Computed values

r2SCAN+rVV10 predicts that the etch step (*Si)GeHCl2 + H2O(g) → *SiH + GeHCl2(OH)(g) (H2O breaking the last Ge-Si back bond) on H/Si(111) at a coverage of one H on every top-layer Si atom (1.15 nm² supercell) has a Ge-O distance at the transition state (a bond that the reaction forms) of 1.93 Å, a Si-H distance at the transition state (a bond that the reaction forms) of 2.02 Å, an oxygen–hydrogen separation in the transition state for the bond that breaks of 1.08 Å, a germanium–silicon separation in the transition state for the bond that breaks of 3.20 Å and a lower limit on the imaginary-mode frequency ν_i at the saddle point of 355 1/cm.
r2SCAN ΔSCF predicts that a Zn atom (neighbours O at 1.93, 2.08, 2.12 and 2.12 Å; H at 1.78 Å; nearest metal In at 3.08 Å; 1.78 Å from the defect) at an O vacancy holding two H (charge 0; as two H on metals; the missing O was bonded to 2 In and 2 Zn; nearest metals Zn at 1.9 Å, In at 2.2 Å, Zn at 2.5 Å, In at 2.5 Å and Zn at 3.0 Å) in amorphous mixed oxide of indium, gallium and zinc in the atomic proportions 3:1:1 (remark: not checked against measurements; a learned potential made the glass) has a Zn 2p BE shift vs. mean Zn BE of the defect-free film of 0.50 eV.
ωB97M(2)//PBE0-D3(BJ) predicts that the gas-phase reaction Fe(OAc)3 → Fe(OAc)2 + OAc (remark: not checked against measurements) has a ΔH_diss(298 K) of the bond of 279.3 kJ mol⁻¹.
r2SCAN+rVV10 predicts that a free-standing (111) slab of monoclinic (P21/c) HfO2 with 5 cation layers (H2O coverage of 5 per 49 Å² on each side) (remark: not checked against measurements) has an interlayer relaxation between cation layers 1 and 2 relative to the bulk (numbered from the surface, averaged over both faces) of 0.1 % and an interlayer relaxation between cation layers 2 and 3 relative to the bulk (numbered from the surface, averaged over both faces) of 0.1 %.
optB88-vdW//rev-vdW-DF2 predicts that the reaction Ni(iPr-dad)* + O* → Ni(CH3CH(CH3)NCHCHNC(CH3)CH3)* + OH* on Ni(111) (iPr-dad: 1,4-diisopropyl-1,4-diazabutadiene) (remark: the same calculation in rev-vdW-DF2 missed its lab check) has a ΔE‡ from the separately adsorbed reactants of 1.00 eV.
r2SCAN+rVV10 on rescaled r2SCAN geometries gives N trapped at a vacancy of Si in TiSi2 [Fddd] (remark: not checked against measurements) a log₁₀ c_v for 50% N trapping at 100 °C (c_v in vacancies per host atom) of -16.8, a log₁₀ c_v for 50% N trapping at 400 °C (c_v in vacancies per host atom) of -9.7 and a log₁₀ c_v for 50% N trapping at 800 °C (c_v in vacancies per host atom) of -6.3.
ωB97M-V//ωB97X-D3(BJ) predicts that gaseous ScCl (name: scandium monochloride) (remark: not checked against measurements) has a vertical detachment energy of the anion of 1.23 eV.
r2SCAN+rVV10 gives antipolar orthorhombic (Pbca) Hf0.5Zr0.5O2 doped with 6.25 cat.% La, charge-compensated by oxygen vacancies on 1.56% of the O sites (lattice-matched to the polar phase's (111) plane under +1% biaxial strain, own minimum-energy orientation, cation disorder from a single Hf15Zr15La2O63 SQS) (remark: not checked against measurements) a pseudocubic short-axis length of 5.065 Å, an intermediate pseudocubic lattice parameter of 5.123 Å and a largest of the three pseudocubic cell lengths of 5.290 Å.
LC-ωPBE-D3(BJ)/SMD//B3LYP-D4 predicts that P-O cleavage in PO(OH)2-OSi(OH)3 (cluster model of PSG, water as reactant and solvent) (3 additional explicit water molecules, pure water, associative mechanism) (remark: this method missed its lab check) has a free energy of the pre-reaction complex with respect to the isolated reactants at 25 °C of -24.5 kJ mol⁻¹, a Gibbs energy of activation for TS1 measured from the separated reactants (P-O formation and H transfer, 25 °C) of 110.4 kJ mol⁻¹, a ΔG of the first intermediate (adduct) vs. separated reactants at 25 °C of 105.9 kJ mol⁻¹, a ΔG(IM2) relative to isolated reactants (adduct, T = 25 °C) of 73.3 kJ mol⁻¹, a ΔG(isolated reactants → TS3) at 25 °C with P-O bond breaking and H transfer in TS3 of 107.4 kJ mol⁻¹ and a Gibbs free energy of the product complex relative to the separated reactants at 25 °C of -1.3 kJ mol⁻¹.
r2SCAN+rVV10//rev-vdW-DF2 predicts that the loss of one H atom from adsorbed SiH2CH3 to the Mo(110) surface, leaving SiHCH3* and H* (remark: not checked against measurements) has a ΔE_r (each adsorbed species calculated separately) of -0.43 eV.
r2SCAN with HSE06 band edges gives the Au interstitial in α-Si3N4 (chemical potentials referenced to the elemental phases) (remark: a lower state may be missing; not checked against measurements) a midgap formation energy of 4.07 eV and an equilibrium charge state for a mid-gap Fermi level of 1 e.
r2SCAN+rVV10 gives rearranged OH-terminated amorphous InGaZnO4 after adsorption of 6.9 HF/nm² (surface unit cell of 1.16 nm²) (remark: a rebuilt layer, which a real surface needn't reach; one patch of a glass that a learned potential made) an energy of the highest occupied electronic state in the slab's upper half, with the vacuum level at zero of -7.11 eV and an E_LUMO − E_vac for the upper half of the slab of -4.66 eV.
B2GP-PLYP-D3(BJ)//ωB97X-D3(BJ) gives the gas-phase dissociation IrCp(CO)(N2) → IrCp(N2) + CO (remark: not checked against measurements) a BDE(0 K) of 3.09 eV.
transition-state theory on rev-vdW-DF2 on r2SCAN+rVV10 geometries gives one HF molecule in Si22C22O33H66 model of organosilicate glass (SiCOH) with a methyl-to-silicon ratio of 1 (remark: not checked against measurements; the glass is a bond-switching model; uncertain by an order of magnitude or more; a real film may be far more permeable; in some cells a lower path may be missing, or one of the path's saddles is unconfirmed, so the barrier may be too low, or the top is approximate, as no saddle converged) a log10 of the permeability coefficient in mol/(m·s·Pa) at infinite dilution and 200 °C, median over 5 simulation cells of -14.5 and a log10 of the permeability coefficient in mol/(m·s·Pa) at infinite dilution and 400 °C, median over 5 simulation cells of -14.4.
r2SCAN meta-GGA gives an In atom (bonded to 6 O; 3.66 Å from the defect) (the higher in shift of 2 such) at an O vacancy holding two H (charge 0; as two H on metals; the missing O was bonded to 4 In; nearest metals In at 2.1 Å, In at 2.2 Å, In at 2.3 Å, In at 2.3 Å and In at 3.4 Å) in amorphous mixed oxide of indium, gallium and zinc in the atomic proportions 10:1:1 (remark: not checked against measurements; a learned potential made the glass; with the core hole its sign may differ) an In 1s binding energy shift without final-state effects, relative to the In average in the defect-free film of -0.11 eV and an initial-state In 1s core-level shift (CLS) from the same atom's binding energy in the pristine structure of 0.07 eV.
optB88-vdW//r2SCAN+rVV10 gives the reaction O-H* + CoCp2 → O-Co(C5H5)* + CpH (CoCp2 = bis(cyclopentadienyl)cobalt) at a full inhibitor layer of (dimethylamino)trimethylsilane (bound by SiMe3(NMe2) + H* → SiC3H9* + C2H7N; 2.8 per nm²), less one molecule per cell, on amorphous SiO2 with 4.1 OH per nm² (1.45 nm² cell) (remark: not checked against measurements; one patch of a glass that a learned potential made; the slab has a lower form) a TS energy relative to separated reactants of 0.62 eV, a transition-state energy relative to the adsorbed state of 1.55 eV, a shift of the transition-state energy by the inhibitor, inhibited less uninhibited surface, each at its best site of 0.87 eV, an energy change of reaction from isolated reactants to adsorbed products of -0.09 eV and an overall energy change of reaction from isolated reactants to isolated products of 1.03 eV.
scalar-relativistic CCSD(T) gives an isolated pair of neutral N and Re atoms (lowest electronic state found, relative to the separate atoms) (remark: not checked against measurements) an interaction energy at a separation of 0.6 Å of 429.2 eV and an interaction energy at a separation of 0.7 Å of 240.3 eV.
r2SCAN meta-GGA predicts that a P substitutional on Si in 4H-SiC (4H polytype, charge +1, C3v symmetry, atom: the defect's P, with 4 C as neighbours) has an Einstein wavenumber ν̃_E in the stiffest direction with the remaining atoms held fixed of 519 1/cm, a second-highest vibrational wavenumber from the single-atom partial Hessian (all other atoms frozen) of 517 1/cm and a lowest principal Einstein frequency of the atom with the rest of the lattice held fixed of 513 1/cm.
RPBE//rev-vdW-DF2 gives the reaction Ti(C6H6)2(g) + 9/2 [AlH(CH3)2]2(g) → Al3Ti(s) + 6 Al(CH3)3(g) + 2 C6H6(g) + 9/2 H2(g) (remark: this method missed its lab check, putting depositions too far uphill) an electronic energy of reaction of 0.40 eV, a Δ_rG at 200 °C, p_i = 1 bar for every gas of -4.53 eV, a Δ_rG at 300 °C, p_i = 1 bar for every gas of -5.48 eV and a Δ_rG at 400 °C, p_i = 1 bar for every gas of -6.44 eV.
DFT (PBEsol) gives Ti-site-substituted TiO2 of α-PbO2 type containing 2 Ge per 8-formula-unit cell (single quasirandom configuration, fully relaxed at zero pressure) (remark: the same calculation in r2SCAN+rVV10 missed its lab check; these methods wrongly put other TiO2 phases below rutile; the α-PbO2-type cell's phonons weren't tested) a total energy referenced to the rutile polymorph of -31.9 meV per formula unit.
DD-r2SCAN gives the C-C pair (C_Al–C_Al) in alpha-Al2O3 [No. 167] (lowest-energy structure taken separately for each charge) (remark: not checked against measurements) a relaxation volume ΔV_rel of the +4 charge state, Fermi energy at the valence band edge of 7.5 Å³ and a V_rel (q = +4, E_F = CBM) of 39.7 Å³.
r2SCAN meta-GGA gives interstitial H in amorphous In-Ga-Zn-O with an In:Ga:Zn atomic ratio of 2:1:2 (one H–Zn bond (1.65 Å) and one H–In bond (1.84 Å), first O neighbour of H at 2.43 Å, defect in the -1 charge state) (remark: a learned potential made the glass; this method's wavenumbers just missed their lab check) a maximum harmonic vibrational wavenumber of H of 1760 1/cm and a Bader net charge on hydrogen of -0.40 e.
B2GP-PLYP-D3(BJ)//ωB97X-D3(BJ) gives the gas-phase dissociation TaCl3(OtBu) → TaCl2(OtBu) + Cl (remark: not checked against measurements) a BDE(0 K) of 4.34 eV.
PBEsol on r2SCAN+rVV10 geometries gives a slab model of the orthorhombic Pca21 HfO2 (001) surface (free-standing, 6 cation layers) (polarization along c, 1×2 surface cell, positive and negative polar surfaces bearing 2 OH⁻ and 2 H⁺ respectively, Be-doped (1 on Hf sites, with 1 O vacancy, per 52 Å² cell), dopants in the surface cation layer on the negative side) (remark: not checked against measurements; includes a lasting rearrangement of the host; sensitive to the arrangement of H) a change in vacuum-level offset upon doping (positive-polarization face minus negative-polarization face) of -0.33 eV.
rev-vdW-DF2 gives AlH(CH3)Cl adsorbed on Al3Sc(111) exposing both Al and Sc atoms (remark: some starts fell apart, so it may be short-lived) a minimum Al(ads)-Al(surf) bond distance of 2.64 Å, a shortest interfacial Al–Sc bond, adsorbate Al to surface Sc of 3.10 Å, a shortest interfacial Cl–Sc bond, adsorbate Cl to surface Sc of 2.61 Å, a shortest interfacial H–Al bond, adsorbate H to surface Al of 1.79 Å, an intra-adsorbate Al–C bond length of 1.96 Å and an intra-adsorbate C–H bond length of 1.10 Å.
PBEsol ΔSCF on r2SCAN+rVV10 geometries predicts that a Cl atom (bonded to Hf; accepting an H bond from O; one of 4 alike) of intact adsorbed HfCl4 on hydroxylated MgO(111), with 13.1 bridging OH per nm² (coverage 1.09 per nm²) (remark: not checked against measurements) has a chemical shift ΔE_b of the chlorine 2p3/2 binding energy relative to chlorine bonded to hafnium in HfCl4 vapour of -5.36 eV.
ωB97M(2)//PBE0-D3(BJ) gives the gas-phase reaction PMe3 + NH3 → PMe2(NH2) + CH4 (remark: not checked against measurements; the barrier from the reactants' complex may be much higher) an apparent enthalpy barrier of the single step at 298 K, relative to infinitely separated reactants of 290.0 kJ mol⁻¹.
r2SCAN+rVV10 predicts that the reaction MoCl5 → MoCl4* + Cl* at a full inhibitor layer of butylphosphonic acid (bound by BuPO3H2 → PC4H10O3* + ½ H2; 5.4 per nm²) on Cu (111), bare (1.48 nm² surface unit cell) (remark: not checked against measurements; a higher saddle may lie on the way; a lower path may exist; from a constrained structure, not a true saddle; the inhibitors move aside, over an unknown barrier; the top may be a constrained point on the way into the layer) has a TS energy relative to separated reactants of 1.82 eV and a shift of the transition-state energy by the inhibitor, inhibited less uninhibited surface, each at its best site of 5.40 eV.
HSE06 hybrid DFT predicts that Fe_Ga with added H near the a-Al2O3/a-InGaZnO4 interface (within non-crystalline InGaZnO4, 2.3 Å from interface no. 1) (remark: one site in one model; the glass itself may hold the carrier; this method missed its lab check) has a defect level (+2/+1) above E_V of a-InGaZnO4 of 0.94 eV.
r2SCAN + SOC + Boltzmann transport with a constant mean free path gives LiPdIn2 [No. 225] (relaxed using the r2SCAN functional) (remark: the same calculation in r2SCAN missed its lab check) an ordinary low-field Hall coefficient R_H at 295 K (negative for electrons) of 1.89 ×10⁻¹⁰ m³/C.
r2SCAN ΔSCF predicts that a Zn atom (neighbours O at 1.91, 1.96 and 2.01 Å; H at 1.71 Å; nearest metal Zn at 2.89 Å; 1.71 Å from the defect) at interstitial H (charge -1; as H on metal; nearest metals Zn at 1.7 Å, In at 1.8 Å, In at 2.7 Å, Zn at 3.3 Å and In at 3.4 Å) in amorphous mixed oxide of indium, gallium and zinc in the atomic proportions 1:3:6 (remark: not checked against measurements; a learned potential made the glass; usually not the lowest form at this charge; without the cell's charged background, about 0.2 eV higher per unit of positive charge) has a Zn 2p BE shift vs. mean Zn BE of the defect-free film of -0.04 eV.
scalar-relativistic r2SCAN predicts that a two-atom system of uncharged F and Ba in free space (lowest-energy spin-unrestricted solution found) has a twice the total spin projection (2S_z) at 0.2 Å of 1, a twice the total spin projection (2S_z) at 0.25 Å of 1, a twice the total spin projection (2S_z) at 0.3 Å of 1, a twice the total spin projection (2S_z) at 0.35 Å of 3, a twice the total spin projection (2S_z) at 0.4 Å of 3 and a twice the total spin projection (2S_z) at 0.45 Å of 3.